[PBEsol] orthorhombic cadmium platinum oxide Cd2PtO4 [Pbam]: hole mass (harmonic mean over directions) = 1.220 m_e, shear modulus (Hill average) = 50.85 GPa, Young's modulus (Hill average) = 137.9 GPa, Poisson's ratio (Hill average) = 0.356, longitudinal speed of sound in a polycrystal = 4.906 km/s
[PBEsol on HSE06 bands+SOC] monoclinic ordered Sc0.5Ga0.25Al0.25N [C2/m], pressurized to 4 GPa: electron mobility at 300 K (mean over directions) = 376.6 cm²/(V s), hole mobility at 300 K (mean over directions) = 191.7 cm²/(V s)
[HISS] rhombohedral cadmium iron silicide Cd2Fe3Si [R-3m]: net magnetic moment = 1.4 μB per atom
[PBEsol] La3Sb2Se [P-3m1]: volume = 31 Å³ per atom
[r2SCAN] monoclinic In3GaAl2P4As2 [Cm]: formation energy = -0.5 eV per atom
[PET-MAD-S 1.6+D3(BJ) (machine-learned potential)] tetragonal ordered Sc0.25Ga0.25Al0.5N [P-42m], under biaxial strain of +1.5% in the (001) plane: mean lattice thermal conductivity at 300 K = 79.22 W/(m K), lattice thermal conductivity across the c axis at 300 K = 80.11 W/(m K), lattice thermal conductivity along the c axis at 300 K = 77.45 W/(m K), mean lattice thermal conductivity at 300 K with a single isotope of each element = 81.35 W/(m K)
[HISS] BaLa2O2 [I4/mmm] (remark: without LO-TO splitting): highest zone-center phonon frequency = 388 cm⁻¹
[PBEsol] Ag2Al2SO3 [Pc]: formation energy = -1.6 eV per atom
[PBEsol] rhombohedral Al4BAs5 [R3m]: volume = 21 Å³ per atom
[MS-PBEl] cubic intermetallic PdCu7 [Fm-3m]: density of states within about 0.2 eV of the Fermi level = 0.293 states/eV per atom
[HSE06] monoclinic intermetallic VCo [P21/m] (remark: without LO-TO splitting): highest zone-center phonon frequency = 323 cm⁻¹
[PBEsol] monoclinic NaBaAgSnTe2S2 [C2]: hole mass (harmonic mean over directions) = 0.806 m_e, highest zone-centre vibration of the computed cell = 334.0 cm⁻¹
[HSE06] triclinic intermetallic InAu2Bi [P1] (remark: doubtful: it relaxed to a cell whose proportions differ from the given one's by over 8%): calculated band gap = 0.0 eV
[PET-OMAD-S (machine-learned potential)] tetragonal Ge2N2S [I4/mmm]: lowest optical phonon at the zone centre (negative if imaginary) = -195.7 cm⁻¹
[r2SCAN] monoclinic magnesium metavanadate [C2/m]: lowest optical phonon at the zone centre (negative if imaginary) = 107.0 cm⁻¹, mean electronic relative permittivity = 3.885, long-wavelength refractive index (mean over directions) = 1.971
[optB88-vdW] rhombohedral In3Al2P2Bi3 [R3m]: density of states within about 0.2 eV of the Fermi level = 0.154 states/eV per atom